Relaxed structures from a DFT study of these cases:
- an O vacancy with added H near the interface of HfO2/SiO2 on Si(001) (model 2)
- an O vacancy near the interface of HfO2/SiO2 on Si(001) (model 2)

They can include metastable forms and reference structures, such as a clean host or a free molecule. Learned potentials proposed many of the starting structures, and made any amorphous part.

A periodic cell (H4Hf33O129Si122, charge +2), relaxed in HSE06:
288
Lattice="10.8885 0 0 0 10.8885 0 -0.2638 -0.329 39.0348" pbc="T T T"
O 7.971 8.033 0.252
O 2.751 8.132 0.312
O 2.684 2.634 0.411
Si 1.669 6.952 0.633
Si 9.039 9.223 0.599
Si 7.381 1.681 0.678
Si 6.849 6.933 0.707
Si 1.593 1.482 0.777
Si 8.988 3.495 0.772
Si 3.767 3.767 0.846
Si 3.856 9.252 0.78
Si 10.795 8.079 1.778
Si 5.487 2.579 1.897
Si 8.038 5.298 1.949
Si 10.79 2.591 2.002
Si 2.638 5.373 2.11
Si 5.383 8.091 2.114
Si 2.689 10.79 2.086
Si 8.117 10.815 2.081
Si 9.476 6.699 3.237
Si 1.232 9.402 3.303
Si 9.536 1.211 3.43
Si 4.113 1.269 3.356
Si 1.224 4.005 3.38
Si 6.709 3.98 3.364
Si 4.039 6.695 3.443
Si 6.715 9.495 3.429
Si 2.682 2.645 4.673
Si 8.117 2.622 4.697
Si 10.778 5.378 4.712
Si 2.622 8.078 4.699
Si 8.131 8.072 4.662
Si 5.383 5.321 4.768
Si -0.028 10.744 4.769
Si 5.374 10.817 4.797
Si 1.342 1.266 6.059
Si 6.768 1.288 6.099
Si 4.005 3.985 6.108
Si 9.446 3.999 6.075
Si 1.279 6.714 6.065
Si 6.765 6.719 6.054
Si 3.982 9.434 6.084
Si 9.463 9.407 6.095
Si -0.043 2.634 7.403
Si 5.399 2.635 7.448
Si 2.639 5.371 7.439
Si 8.1 5.367 7.433
Si 5.374 8.07 7.41
Si 10.828 8.056 7.446
Si 8.116 10.802 7.447
Si 2.663 10.806 7.453
Si 4.032 1.277 8.795
Si 9.49 1.289 8.796
Si 1.289 4 8.792
Si 6.754 4.011 8.8
Si 4.004 6.737 8.802
Si 9.46 6.711 8.803
Si 1.298 9.43 8.792
Si 6.733 9.433 8.776
Si 2.682 2.657 10.136
Si 5.359 5.35 10.13
Si 8.101 8.088 10.141
Si -0.059 10.775 10.14
Si 5.383 10.798 10.136
Si 8.155 2.685 10.166
Si 10.807 5.346 10.157
Si 2.65 8.107 10.193
Si 1.325 1.263 11.443
Si 6.757 1.292 11.438
Si 4.027 4.01 11.529
Si 1.249 6.719 11.51
Si 6.742 6.691 11.457
Si 9.457 9.444 11.521
Si 9.514 4.021 11.608
Si 4.043 9.48 11.554
Si 8.114 -0.001 12.817
Si 5.453 2.638 12.836
Si 5.397 8.031 12.824
Si 2.673 0.007 12.909
Si 0.041 2.569 12.877
Si 2.616 5.368 12.852
Si 8.057 5.403 12.907
Si 10.771 8.059 12.902
Si 6.785 9.457 14.119
Si 9.469 1.314 14.233
Si 3.982 6.738 14.189
Si 1.269 9.493 14.167
Si 3.996 1.53 14.322
Si 1.386 3.924 14.269
Si 6.748 3.978 14.267
Si 9.317 6.796 14.339
Si 4.944 10.475 15.066
Si 10.508 5.033 15.31
Si 5.021 5.057 15.406
Si 2.814 8.334 15.464
Si 10.642 10.651 15.51
Si 8.337 2.847 15.632
Si 3.371 3.382 15.73
Si 8.281 8.554 15.705
O 3.978 9.471 15.886
O 9.449 3.994 16.017
O 9.521 9.556 16.026
O 0.602 5.649 16.418
H 0.384 0.358 16.72
H 5.408 5.456 16.791
O 2.125 7.804 16.845
O 7.797 2.168 17.022
O 7.47 8.532 17.137
O 3.666 3.183 17.392
Si 1.166 6.666 17.472
O 10.757 7.342 18.141
O 2.108 5.664 18.354
O 7.291 0.03 18.474
Si 7.409 1.676 18.517
Si 7.471 9.292 18.584
O 5.928 2.451 18.797
Si 4.388 2.961 18.808
O 4.087 7.224 19.006
O 3.977 10.117 19.059
O 6.178 8.706 19.391
O 8.822 8.776 19.352
Si 3.131 6.02 19.523
Si 10.205 7.913 19.548
O 3.466 1.881 19.572
O 8.525 2.07 19.603
Si 4.576 8.67 19.61
O 4.239 4.634 19.733
Si 3.547 0.366 20.157
O 0.543 8.65 20.226
O 9.818 6.587 20.467
O 10.394 3.754 20.551
O 6.79 5.459 20.683
O 2.129 -0.078 20.819
O 2.181 6.369 20.789
Si 9.559 2.376 20.86
O 10.617 1.109 21.066
O 3.936 8.612 21.087
Si 5.358 4.926 21.18
O 4.644 0.46 21.327
Hf 8.198 6.492 21.648
Hf 1.956 8.39 21.616
O 5.349 3.427 21.715
O 6.962 10.14 21.739
Hf 0.238 5.146 21.827
Si 0.97 0.477 21.892
O 8.65 2.439 22.206
O 4.75 5.944 22.253
O 9.078 8.501 22.343
Si 5.578 10.674 22.422
O 6.79 7.66 22.613
O 0.701 9.904 22.623
O 9.196 5.328 22.788
Si 7.626 9.07 22.758
O 1.649 1.468 22.933
O 0.558 7.173 22.881
O -0.032 3.577 23.01
O 1.984 4.886 23.057
O 6.032 1.015 23.407
O 2.88 7.956 23.387
O 5.051 9.553 23.43
Hf 5.484 2.929 23.612
Hf 4.874 7.518 23.62
Hf 9.102 3.327 23.944
Hf 10.501 8.701 24.006
Hf 1.59 3.093 24.109
O 7.086 3.916 24.189
O 7.698 9.732 24.223
O 3.659 2.844 24.298
Hf 1.969 6.409 24.419
O 9.02 7.66 24.939
O -0.136 2.36 25.208
O 3.814 6.437 25.159
Hf 6.776 0.36 25.326
O 8.28 1.826 25.273
O 0.619 5.102 25.3
O 6.141 7.406 25.272
O 0.054 10.144 25.413
O 0.717 7.702 25.539
O 5.754 2.042 25.759
O 9.028 4.479 25.826
O 2.041 3.267 26.129
O 5.196 4.381 26.055
Hf 10 6.279 26.117
Hf 9.862 0.783 26.306
Hf 7.545 8.493 26.346
Hf 7.133 3.646 26.369
Hf 3.915 2.78 26.461
O 5.704 10.081 26.456
O 8.278 10.434 26.553
Hf 5.174 6.292 26.818
Hf 0.24 3.642 27.044
O 3.122 8.783 27.216
Hf 1.227 9.382 27.2
O 3.434 0.996 27.31
O 8.998 7.521 27.432
O 6.927 5.264 27.531
O 9.732 2.294 27.687
O -0.188 5.468 27.838
O 6.314 7.795 27.809
O 0.112 0.05 27.876
O 7.098 2.737 28.2
Hf 4.485 10.116 28.171
O 3.825 6.202 28.293
O 3.848 3.511 28.37
O 1.13 2.679 28.541
O 0.754 7.935 28.45
O 6.46 10.126 29.088
Hf 2.928 1.898 29.235
O 2.304 9.979 29.197
Hf 9.909 7.088 29.298
Hf 2.723 7.707 29.317
O 4.595 0.797 29.516
Hf 10.523 1.356 29.48
Hf 7.165 4.463 29.499
Hf 6.593 1.253 29.612
O 4.479 8.59 29.648
O 8.611 0.782 29.666
O 8.876 5.408 29.741
Hf 6.442 8.131 29.852
O 5.962 6.01 29.97
O 8.562 8.411 30.048
Hf 4.138 4.787 30.061
O 5.658 3.183 30.271
O 1.523 1.228 30.518
O 2.725 6.044 30.568
O 10.497 10.49 30.815
O 2.902 3.273 30.852
O 10.506 2.821 31.047
O -0.163 6.408 30.995
O 1.792 8.218 31.112
Hf 1.624 10.183 31.238
O 7.855 3.763 31.336
Hf 8.519 10.33 31.296
O 7.018 1.086 31.545
Hf 9.698 4.689 31.577
O 6.814 9.146 31.679
Hf 1.381 2.713 32.061
O 4.972 4.763 32.147
O 3.371 10.376 32.092
Hf 6.149 2.879 32.344
Hf 1.536 6.517 32.289
O 0.788 4.568 32.498
O 5.358 7.442 32.652
O 4.676 1.632 32.851
O 1.141 0.74 32.953
Si 6.193 8.744 33.143
Si 4.743 6.017 33.192
Si 4.203 0.161 33.288
O 9.004 5.336 33.285
O 8.854 10.355 33.254
O 3.172 6.216 33.379
O 0.575 7.613 33.612
O 5.344 9.982 33.732
O 6.542 3.327 34.207
O 7.402 8.45 34.187
O 1.603 2.632 34.41
Si 1.696 0.937 34.468
O 5.612 5.763 34.514
O 3.189 0.377 34.574
Si 8.547 9.549 34.632
Si 9.25 5.139 34.86
O 10.213 3.825 35.028
Si 0.032 7.656 35.116
Si 6.399 4.549 35.234
O 9.914 8.92 35.244
O 10.025 6.375 35.517
Si 0.82 3.585 35.562
O 0.802 0.412 35.689
O 7.887 4.968 35.694
O 1.641 4.924 35.807
O 7.911 10.414 35.863
O 1.324 7.556 36.126
O 5.505 4.292 36.551
Si 1.941 6.198 36.781
O 0.757 2.684 36.896
Si 0.26 1.147 37.04
O 3.558 6.213 36.965
O 9.55 1.098 37.12
Si 8.366 0.011 37.333
Si 4.703 5.233 37.585
O 7.152 0.726 38.164
O 1.171 5.938 38.2
O 9.002 9.684 38.221
O 0.875 0.501 38.38
H 9.104 3.552 38.424
O 5.773 6.115 38.42
O 3.965 4.173 38.53
H 4.218 9.52 38.609

A periodic cell (H4Hf33O129Si122, charge +1, net moment 1 μB), relaxed in HSE06:
288
Lattice="10.8885 0 0 0 10.8885 0 -0.2638 -0.329 39.0348" pbc="T T T"
O 7.962 8.029 0.244
O 2.742 8.125 0.306
O 2.676 2.63 0.403
Si 1.66 6.947 0.641
Si 9.031 9.218 0.603
Si 7.372 1.676 0.683
Si 6.843 6.929 0.713
Si 1.587 1.478 0.78
Si 8.98 3.488 0.778
Si 3.759 3.761 0.848
Si 3.847 9.244 0.785
Si 10.785 8.074 1.783
Si 5.477 2.572 1.901
Si 10.782 2.584 2.005
Si 8.031 5.292 1.953
Si 2.631 5.367 2.111
Si 5.374 8.085 2.117
Si 2.679 10.783 2.088
Si 8.106 10.808 2.083
Si 9.467 6.693 3.243
Si 1.223 9.397 3.308
Si 9.527 1.203 3.433
Si 4.102 1.262 3.359
Si 1.215 3.999 3.384
Si 6.7 3.974 3.367
Si 4.03 6.688 3.446
Si 6.706 9.488 3.434
Si 2.672 2.638 4.678
Si 8.106 2.613 4.7
Si 10.769 5.371 4.718
Si 2.613 8.07 4.703
Si 8.121 8.064 4.668
Si 5.373 5.312 4.772
Si 10.85 10.737 4.773
Si 5.362 10.809 4.801
Si 1.332 1.258 6.064
Si 6.753 1.282 6.102
Si 3.994 3.978 6.113
Si 9.435 3.989 6.078
Si 1.27 6.709 6.071
Si 6.755 6.71 6.06
Si 3.972 9.425 6.091
Si 9.453 9.4 6.1
Si 10.833 2.624 7.408
Si 2.631 5.365 7.443
Si 8.089 5.355 7.438
Si 5.365 8.059 7.418
Si 8.1 10.793 7.447
Si 5.386 2.628 7.456
Si 10.82 8.052 7.452
Si 2.65 10.798 7.459
Si 4.021 1.267 8.801
Si 9.471 1.277 8.795
Si 1.281 3.991 8.792
Si 6.742 4.003 8.811
Si 3.996 6.726 8.813
Si 9.451 6.701 8.803
Si 1.286 9.425 8.805
Si 6.724 9.423 8.783
Si 2.663 2.644 10.137
Si 5.351 5.341 10.148
Si 8.092 8.072 10.145
Si 5.372 10.784 10.14
Si 10.802 10.769 10.146
Si 8.14 2.67 10.171
Si 10.799 5.339 10.156
Si 2.653 8.107 10.2
Si 1.296 1.256 11.442
Si 6.744 1.276 11.446
Si 4.013 3.986 11.536
Si 1.244 6.715 11.503
Si 6.725 6.698 11.476
Si 9.436 9.428 11.532
Si 9.495 4.018 11.603
Si 4.028 9.486 11.572
Si 8.074 -0.043 12.835
Si 5.418 2.594 12.848
Si 2.611 5.365 12.843
Si 2.653 0.026 12.892
Si 0.024 2.575 12.87
Si 8.049 5.396 12.91
Si 10.774 8.049 12.904
Si 5.415 8.065 12.851
Si 9.461 1.279 14.202
Si 6.73 3.95 14.244
Si 3.993 6.734 14.163
Si 1.289 9.483 14.152
Si 6.722 9.493 14.203
Si 4.029 1.385 14.329
Si 1.393 3.917 14.266
Si 9.332 6.776 14.344
Si 10.502 4.995 15.317
Si 5.002 5.029 15.377
Si 2.846 8.329 15.446
Si 5.079 10.544 15.507
Si 10.65 10.632 15.487
Si 8.314 2.797 15.589
Si 3.398 3.301 15.646
Si 8.288 8.551 15.676
O 9.42 3.944 15.961
O 3.966 9.408 15.988
O 9.541 9.539 16.031
O 0.477 5.514 16.565
H 0.387 0.365 16.689
H 5.381 5.418 16.77
O 2.087 7.696 16.755
O 7.811 2.138 17.011
O 7.519 8.494 17.147
O 3.687 3.143 17.348
Si 1.148 6.609 17.463
O -0.094 7.368 18.16
O 2.108 5.646 18.375
O 7.349 0.005 18.509
Si 7.433 1.647 18.497
Si 7.492 9.265 18.575
Si 4.407 2.902 18.742
O 5.945 2.413 18.796
O 4.067 7.251 18.995
O 3.988 10.127 19.071
O 6.188 8.7 19.389
O 8.816 8.731 19.396
Si 3.137 6.03 19.52
O 3.471 1.885 19.569
O 8.535 2.077 19.596
Si 10.228 7.915 19.556
Si 4.589 8.678 19.601
O 4.247 4.674 19.749
Si 3.558 0.374 20.159
O 0.54 8.676 20.258
O 9.864 6.58 20.485
O 10.409 3.753 20.559
O 6.793 5.476 20.674
O 2.144 -0.075 20.831
Si 9.566 2.374 20.846
O 2.189 6.394 20.795
O 10.626 1.109 21.064
O 3.963 8.619 21.092
Si 5.351 4.941 21.154
O 4.646 0.479 21.339
Hf 8.201 6.509 21.618
Hf 1.981 8.402 21.605
O 5.366 3.443 21.707
O 6.972 10.159 21.747
Hf 0.242 5.165 21.809
Si 0.979 0.486 21.891
O 8.667 2.438 22.204
O 4.768 5.948 22.261
O 9.091 8.525 22.352
Si 5.584 10.686 22.424
O 6.804 7.674 22.606
O 0.717 9.921 22.638
O 9.181 5.339 22.77
Si 7.635 9.084 22.759
O 1.651 1.49 22.926
O 0.565 7.184 22.895
O -0.03 3.613 23.023
O 1.995 4.901 23.06
O 6.037 1.029 23.411
O 2.889 7.97 23.388
O 5.062 9.566 23.436
Hf 5.487 2.945 23.592
Hf 4.883 7.527 23.606
Hf 9.101 3.341 23.93
Hf 10.511 8.711 23.989
Hf 1.594 3.11 24.103
O 7.085 3.925 24.19
O 7.697 9.737 24.231
O 3.668 2.861 24.297
Hf 1.978 6.422 24.416
O 9.03 7.669 24.938
O -0.133 2.372 25.205
O 3.823 6.451 25.159
Hf 6.774 0.374 25.326
O 8.283 1.838 25.273
O 0.633 5.12 25.313
O 6.151 7.415 25.266
O 0.054 10.155 25.408
O 0.728 7.721 25.551
O 5.758 2.055 25.768
O 9.037 4.49 25.823
O 2.044 3.274 26.126
O 5.201 4.396 26.063
Hf 10.007 6.292 26.114
Hf 9.864 0.795 26.298
Hf 7.559 8.505 26.329
Hf 7.139 3.656 26.363
Hf 3.922 2.798 26.455
O 5.7 10.098 26.458
O 8.279 10.448 26.554
Hf 5.183 6.309 26.81
Hf 0.242 3.653 27.037
O 3.117 8.806 27.212
Hf 1.217 9.379 27.175
O 3.439 1.015 27.313
O 9.01 7.539 27.43
O 6.939 5.276 27.528
O 9.738 2.301 27.684
O 10.698 5.476 27.841
O 6.33 7.809 27.801
O 0.117 0.054 27.87
O 7.107 2.751 28.2
Hf 4.483 10.136 28.168
O 3.83 6.224 28.288
O 3.848 3.531 28.368
O 1.133 2.691 28.538
O 0.76 7.945 28.452
O 6.464 10.143 29.085
Hf 2.933 1.917 29.231
O 2.316 9.99 29.209
Hf 9.915 7.098 29.292
Hf 2.727 7.728 29.314
O 4.6 0.816 29.516
Hf 10.531 1.363 29.471
Hf 7.168 4.477 29.492
Hf 6.6 1.267 29.608
O 4.488 8.603 29.64
O 8.618 0.794 29.666
O 8.875 5.424 29.744
Hf 6.45 8.148 29.837
O 5.965 6.025 29.964
O 8.571 8.426 30.045
Hf 4.142 4.805 30.054
O 5.661 3.199 30.266
O 1.529 1.242 30.514
O 2.728 6.059 30.563
O 10.504 10.501 30.813
O 2.904 3.29 30.851
O 10.51 2.831 31.043
O -0.158 6.417 30.992
O 1.796 8.229 31.115
Hf 1.633 10.195 31.232
O 7.859 3.772 31.331
Hf 8.525 10.34 31.293
O 7.021 1.098 31.542
Hf 9.701 4.699 31.573
O 6.818 9.155 31.673
Hf 1.385 2.724 32.057
O 4.978 4.779 32.142
O 3.379 10.384 32.091
Hf 6.152 2.893 32.337
Hf 1.538 6.526 32.286
O 0.79 4.578 32.495
O 5.354 7.458 32.654
O 4.678 1.646 32.845
O 1.149 0.751 32.95
Si 6.198 8.756 33.138
Si 4.746 6.03 33.19
Si 4.209 0.174 33.285
O 9.004 5.343 33.281
O 8.856 10.363 33.252
O 3.174 6.223 33.376
O 0.577 7.615 33.613
O 5.354 9.999 33.727
O 6.54 3.338 34.201
O 7.406 8.456 34.179
O 1.603 2.642 34.407
Si 1.7 0.948 34.467
O 5.615 5.774 34.511
O 3.195 0.39 34.571
Si 8.549 9.557 34.632
Si 9.248 5.145 34.857
O 10.211 3.831 35.021
Si 0.034 7.66 35.117
Si 6.396 4.557 35.233
O 9.918 8.926 35.239
O 10.021 6.381 35.513
Si 0.816 3.591 35.562
O 0.806 0.418 35.684
O 7.885 4.973 35.69
O 1.634 4.93 35.805
O 7.909 10.413 35.862
O 1.323 7.558 36.127
O 5.497 4.295 36.543
Si 1.937 6.199 36.789
O 0.751 2.685 36.891
Si 0.258 1.146 37.04
O 3.554 6.21 36.966
O 9.549 1.091 37.109
Si 8.363 0.007 37.338
Si 4.698 5.228 37.591
O 7.15 0.726 38.16
O 1.161 5.936 38.2
O 8.998 9.678 38.219
O 0.873 0.5 38.375
H 9.092 3.54 38.426
O 5.77 6.108 38.42
O 3.957 4.162 38.524
H 4.208 9.512 38.611

A periodic cell (H5Hf33O129Si122, charge -1), relaxed in r2SCAN:
289
Lattice="10.8885 0 0 0 10.8885 0 -0.2638 -0.329 39.0348" pbc="T T T"
O 2.768 8.041 0.23
O 7.976 7.965 0.168
O 2.69 2.555 0.325
Si 9.044 9.157 0.543
Si 7.372 1.611 0.638
Si 1.672 6.874 0.59
Si 1.598 1.407 0.727
Si 8.997 3.416 0.714
Si 6.864 6.861 0.661
Si 3.87 9.163 0.725
Si 3.765 3.694 0.787
Si 10.801 8.006 1.725
Si 5.484 2.509 1.847
Si 8.053 5.219 1.896
Si 10.797 2.511 1.951
Si 2.697 10.705 2.02
Si 8.12 10.737 2.029
Si 2.642 5.292 2.059
Si 5.394 8.008 2.065
Si 9.491 6.615 3.191
Si 4.118 1.18 3.299
Si 1.236 3.918 3.336
Si 6.724 3.896 3.316
Si 1.251 9.317 3.253
Si 9.549 1.122 3.381
Si 4.054 6.605 3.393
Si 6.73 9.405 3.383
Si 2.694 2.551 4.627
Si 8.145 7.98 4.621
Si 8.127 2.527 4.654
Si 5.397 5.229 4.724
Si 10.794 5.291 4.672
Si 2.639 7.987 4.653
Si -0.013 10.654 4.721
Si 5.38 10.725 4.742
Si 1.36 1.17 6.018
Si 6.773 1.186 6.05
Si 9.463 3.9 6.031
Si 1.303 6.623 6.027
Si 6.785 6.62 6.016
Si 4.002 9.338 6.046
Si 4.022 3.885 6.063
Si 9.484 9.311 6.052
Si -0.025 2.534 7.364
Si 5.414 2.531 7.407
Si 2.663 5.27 7.399
Si 8.12 5.26 7.398
Si -0.036 7.964 7.411
Si 5.397 7.968 7.377
Si 2.681 10.708 7.416
Si 8.122 10.697 7.397
Si 9.498 1.176 8.74
Si 6.765 9.318 8.747
Si 4.057 1.17 8.76
Si 1.317 3.895 8.753
Si 6.774 3.896 8.764
Si 4.037 6.622 8.767
Si 9.49 6.603 8.761
Si 1.322 9.334 8.765
Si 2.692 2.542 10.093
Si 8.182 2.569 10.128
Si -0.05 5.245 10.123
Si 5.396 5.235 10.101
Si 2.707 8.016 10.146
Si 8.129 7.953 10.11
Si -0.067 10.675 10.091
Si 5.404 10.677 10.094
Si 1.307 1.16 11.388
Si 6.792 1.162 11.397
Si 4.054 3.885 11.483
Si 1.296 6.626 11.46
Si 6.779 6.563 11.45
Si 9.479 9.314 11.486
Si 4.08 9.378 11.544
Si 9.53 3.924 11.57
Si 2.697 -0.093 12.822
Si 0.07 2.504 12.817
Si 5.467 2.493 12.779
Si 2.669 5.278 12.797
Si 5.489 7.982 12.822
Si 8.126 10.722 12.79
Si 8.107 5.279 12.904
Si -0.066 7.953 12.879
Si 9.53 1.162 14.129
Si 4.068 6.639 14.118
Si 1.349 9.379 14.127
Si 4.026 1.303 14.194
Si 1.44 3.847 14.234
Si 6.773 3.82 14.232
Si 6.835 9.351 14.195
Si 9.416 6.662 14.352
Si 4.746 10.094 14.799
Si 5.04 4.923 15.352
Si 10.581 4.893 15.369
Si 2.889 8.192 15.419
Si 8.396 2.653 15.53
Si 3.423 3.191 15.485
Si 10.702 10.53 15.457
Si 8.382 8.431 15.687
O 9.482 3.812 15.928
O 3.987 9.275 16.066
O 9.598 9.461 16.084
H 0.452 0.302 16.632
H 5.404 5.315 16.748
O 0.433 5.356 16.735
O 2.099 7.482 16.668
O 8.003 1.922 16.949
O 3.656 2.848 17.112
O 7.59 8.296 17.153
H 4.422 0.485 17.332
Si 1.161 6.514 17.52
Si 4.427 1.764 18.032
O -0.015 7.401 18.203
Si 7.512 1.455 18.413
O 7.48 10.701 18.463
O 5.972 2.018 18.561
O 2.077 5.698 18.597
Si 7.526 9.087 18.566
O 3.715 7.638 19.153
O 3.473 1.708 19.39
O 8.821 8.612 19.45
O 6.254 8.533 19.457
O 4.224 10.152 19.525
O 8.528 2.019 19.572
Si 10.295 7.933 19.595
Si 3.007 6.302 19.744
Si 4.709 8.665 19.918
O 4.175 5.328 20.249
O 0.509 8.815 20.324
Si 3.573 0.458 20.371
O 10.378 3.822 20.582
O 9.933 6.623 20.564
Si 9.55 2.413 20.803
O 6.772 5.836 20.805
O 2.156 -0.095 21
O 10.646 1.175 21.009
O 1.969 6.62 20.982
Si 5.382 5.194 21.306
O 4.253 8.456 21.487
O 4.458 0.778 21.671
O 5.49 3.633 21.683
Hf 8.24 6.769 21.706
O 6.904 10.525 21.743
Hf 0.197 5.266 21.808
Hf 1.888 8.571 21.751
Si 0.932 0.589 21.943
O 8.71 2.482 22.205
O 9.076 8.704 22.238
Si 5.648 0.286 22.589
O 6.799 8.022 22.668
Si 7.676 9.425 22.673
O 0.598 10.071 22.728
O 9.167 5.494 22.822
O 5.048 5.828 22.823
O 1.592 1.637 22.934
O 0.518 7.423 23.015
O -0.042 3.761 23.08
O 2.006 5.064 23.146
O 6.087 1.558 23.509
Hf 5.366 3.574 23.624
Hf 4.886 7.78 23.637
O 2.879 8.253 23.558
O 5.386 10.051 23.764
Hf 9.081 3.374 23.93
Hf 1.59 3.244 24.135
Hf 10.317 8.92 24.065
O 8.144 10.136 24.055
O 3.654 2.811 24.318
O 7.163 4.036 24.287
Hf 1.916 6.611 24.479
O 8.904 7.776 25.018
O -0.15 2.457 25.225
O 3.778 6.577 25.187
Hf 6.68 0.409 25.258
O 8.244 1.904 25.296
O 6.113 7.54 25.311
O 0.613 5.267 25.366
O 0.067 10.304 25.444
O 0.622 7.874 25.659
O 5.178 4.367 25.865
O 9.066 4.521 25.939
Hf 9.935 6.378 26.141
O 5.812 1.947 26.201
O 2.03 3.386 26.156
Hf 9.792 0.873 26.298
Hf 3.886 2.702 26.428
Hf 7.141 3.616 26.402
Hf 7.446 8.571 26.502
O 5.71 10.036 26.48
O 8.208 10.495 26.55
Hf 5.129 6.285 26.752
Hf 0.21 3.748 27.038
O 3.275 0.907 27.196
Hf 1.2 9.477 27.165
O 3.076 8.744 27.295
O 6.811 5.247 27.537
O 8.917 7.558 27.52
O 9.716 2.36 27.697
O 0.041 0.084 27.899
O -0.177 5.595 27.882
O 6.198 7.769 27.882
O 3.788 6.127 28.241
Hf 4.495 10.086 28.16
O 7.244 2.815 28.312
O 3.833 3.4 28.337
O 1.099 2.726 28.533
O 0.729 8.091 28.518
O 6.442 10.082 29.115
Hf 2.81 1.738 29.151
Hf 2.703 7.631 29.245
O 2.351 10.251 29.195
Hf 9.905 7.149 29.314
O 4.626 0.856 29.367
Hf 10.465 1.399 29.454
Hf 7.149 4.505 29.527
O 8.592 0.731 29.609
Hf 6.6 1.279 29.556
O 4.393 8.583 29.68
O 8.858 5.456 29.751
Hf 6.344 8.092 29.94
Hf 4.085 4.677 29.998
O 5.876 6.002 30.001
O 8.49 8.395 30.116
O 5.652 3.177 30.261
O 1.407 1.258 30.522
O 2.671 5.971 30.503
O 2.888 3.183 30.825
O 10.473 10.434 30.791
O -0.18 6.461 31.015
O 10.443 2.858 31.051
O 1.842 8.224 31.055
Hf 1.608 10.195 31.184
Hf 8.493 10.298 31.236
O 7.83 3.825 31.376
O 7.019 1.113 31.493
Hf 9.68 4.734 31.577
O 6.728 9.229 31.685
Hf 1.345 2.717 32.032
O 3.365 10.419 32.044
O 4.916 4.702 32.142
Hf 1.546 6.536 32.245
Hf 6.141 2.863 32.319
O 0.794 4.593 32.478
O 5.414 7.391 32.54
O 1.1 0.72 32.913
O 4.729 1.586 32.921
Si 4.748 5.995 33.135
Si 6.169 8.721 33.129
O 8.842 10.335 33.209
Si 4.18 0.126 33.294
O 9.001 5.404 33.286
O 3.19 6.276 33.341
O 0.588 7.617 33.589
O 5.25 9.881 33.773
O 7.398 8.419 34.148
O 6.599 3.346 34.165
Si 1.647 0.915 34.426
O 1.573 2.614 34.369
O 5.623 5.778 34.465
O 3.135 0.341 34.556
Si 8.545 9.53 34.585
Si 9.246 5.162 34.854
O 10.188 3.825 34.996
Si 0.049 7.655 35.097
Si 6.409 4.56 35.192
O 9.915 8.91 35.211
Si 0.799 3.573 35.524
O 10.05 6.373 35.525
O 0.737 0.396 35.636
O 1.637 4.909 35.74
O 7.88 5.008 35.691
O 7.897 10.39 35.811
O 1.347 7.549 36.1
O 5.487 4.254 36.476
Si 1.945 6.169 36.741
O 0.733 2.665 36.856
O 3.564 6.176 36.911
Si 0.227 1.126 37.007
O 9.516 1.077 37.09
Si 8.35 -0.037 37.295
Si 4.696 5.179 37.541
O 7.121 0.656 38.112
O 1.164 5.868 38.141
O 9.004 9.625 38.153
O 0.864 0.445 38.313
H 9.107 3.471 38.361
O 5.782 6.045 38.364
O 3.942 4.105 38.454
H 4.236 9.423 38.548
